- Ca(100)/MgGeP₂(110) stack: r2SCAN+rVV10 minimum distance across the interface d_min 2.80 Å, interfacial dipole energy -1.19 eV